{"compound": "RbBrF2", "space_group": "#166", "method": "revM11", "computed widest gap in the density of states around EF [eV]": 9.911, "computed HOMO-LUMO energy gap ΔEHL [eV]": 9.911}